Q: What does r2SCAN give for Ca<sub>4</sub>In<sub>2</sub>Al (R-3m, no. 166)?
A: The ΔE<sub>f</sub> is -0.37 eV/atom.

Q: What does r2SCAN give for TiMo3N4 (Pm-3m)?
A: The ΔE<sub>f</sub> is -0.58 eV/atom.

Q: What does r2SCAN+U+rVV10 give for K<sub>3</sub>CuCl<sub>5</sub> (I422, no. 97)?
A: The ΔE<sub>f</sub> is -1.73 eV/atom.

Task: estimate the r2SCAN result for Sc<sub>11</sub>Mg<sub>9</sub>Co<sub>4</sub> (Cmmm, no. 65).
Answer: ΔE<sub>f</sub> -0.10 eV/atom

Task: estimate the r2SCAN result for Y<sub>4</sub>Ir<sub>7</sub>Ga<sub>6</sub> (Im-3m, no. 229).
Answer: ΔE<sub>f</sub> -0.84 eV/atom

Task: estimate the r2SCAN result for HfCoZn<sub>11</sub> (C2/m, no. 12).
Answer: ΔE<sub>f</sub> -0.11 eV/atom

Task: estimate the r2SCAN result for SrBeNpN<sub>3</sub> (P2<sub>1</sub>/m, no. 11).
Answer: ΔE<sub>f</sub> -1.29 eV/atom

Q: What does r2SCAN+U give for Cs<sub>2</sub>Ni<sub>3</sub>CoF<sub>12</sub> (C2/m, no. 12)?
A: The ΔE<sub>f</sub> is -2.43 eV/atom.

Q: What does r2SCAN give for MgRuB<sub>4</sub> (Pbam, no. 55)?
A: The ΔE<sub>f</sub> is -0.24 eV/atom.

Q: What does r2SCAN+rVV10 give for Sr<sub>4</sub>SbBr<sub>5</sub> (Immm, no. 71)?
A: The ΔE<sub>f</sub> is -2.12 eV/atom.

Task: estimate the r2SCAN result for Y<sub>6</sub>CoIr (Pmc2<sub>1</sub>, no. 26).
Answer: ΔE<sub>f</sub> -0.31 eV/atom

Q: What does r2SCAN give for Ti<sub>4</sub>V<sub>3</sub>Ni<sub>5</sub> (Amm2, no. 38)?
A: The ΔE<sub>f</sub> is -0.28 eV/atom.

Q: What does r2SCAN+U+rVV10 give for KPbCo<sub>2</sub>Cl<sub>8</sub> (R-3, no. 148)?
A: The ΔE<sub>f</sub> is -1.17 eV/atom.

Q: What does r2SCAN give for Sr<sub>2</sub>Cu<sub>6</sub>Al<sub>3</sub> (R-3c, no. 167)?
A: The ΔE<sub>f</sub> is -0.19 eV/atom.

Task: estimate the r2SCAN result for La<sub>6</sub>FeCu<sub>2</sub> (P2<sub>1</sub>/c, no. 14).
Answer: ΔE<sub>f</sub> 0.05 eV/atom

Task: estimate the r2SCAN+rVV10 result for C<sub>10</sub>H<sub>12</sub>N<sub>2</sub>O<sub>4</sub>S (P-1, no. 2).
Answer: ΔE<sub>f</sub> -0.32 eV/atom

Task: estimate the r2SCAN result for ZrRhZnAl (F-43m, no. 216).
Answer: ΔE<sub>f</sub> -0.69 eV/atom

Task: estimate the r2SCAN result for VO(AsO<sub>4</sub>) (Cc, no. 9).
Answer: ΔE<sub>f</sub> -1.86 eV/atom

Q: What does r2SCAN give for RaSrEuSbO<sub>6</sub> (C2/c, no. 15)?
A: The ΔE<sub>f</sub> is -2.68 eV/atom.

Q: What does r2SCAN give for Ni<sub>3</sub>Pd<sub>2</sub>Cu (C2/m, no. 12)?
A: The ΔE<sub>f</sub> is 0.01 eV/atom.

Q: What does r2SCAN give for La<sub>2</sub>Ir<sub>4</sub>CuSb<sub>3</sub> (P-4m2, no. 115)?
A: The ΔE<sub>f</sub> is -0.68 eV/atom.

Task: estimate the r2SCAN result for Fe<sub>2</sub>Pd<sub>6</sub>Sb (Fmmm, no. 69).
Answer: ΔE<sub>f</sub> -0.23 eV/atom

Q: What does r2SCAN+rVV10 give for SrAg<sub>2</sub>SnSe<sub>2</sub>S<sub>2</sub> (C2, no. 5)?
A: The ΔE<sub>f</sub> is -0.83 eV/atom.

Task: estimate the r2SCAN result for AgRhS<sub>2</sub> (R3m, no. 160).
Answer: ΔE<sub>f</sub> -0.43 eV/atom

Task: estimate the r2SCAN result for LiAlGeS<sub>4</sub> (I-4, no. 82).
Answer: ΔE<sub>f</sub> -1.00 eV/atom

Q: What does r2SCAN+U give for NaLiMoF<sub>6</sub> (C2/c, no. 15)?
A: The ΔE<sub>f</sub> is -2.94 eV/atom.

Task: estimate the r2SCAN result for Rb2PbHf3O8 (R3m).
Answer: ΔE<sub>f</sub> -2.92 eV/atom

Task: estimate the r2SCAN result for Mg2AgIn (I4/mmm).
Answer: ΔE<sub>f</sub> -0.14 eV/atom

Q: What does r2SCAN give for Zr<sub>5</sub>Sb<sub>3</sub> (P6<sub>3</sub>/mcm, no. 193)?
A: The ΔE<sub>f</sub> is -0.77 eV/atom.

Q: What does r2SCAN give for YRhCu (Cmcm, no. 63)?
A: The ΔE<sub>f</sub> is -0.55 eV/atom.

Task: estimate the r2SCAN+U result for CuFeTeO<sub>6</sub> (P4<sub>2</sub>nm, no. 102).
Answer: ΔE<sub>f</sub> -1.15 eV/atom

Task: estimate the r2SCAN+rVV10 result for Rb<sub>6</sub>At<sub>2</sub>Cl<sub>3</sub> (C2/m, no. 12).
Answer: ΔE<sub>f</sub> -1.74 eV/atom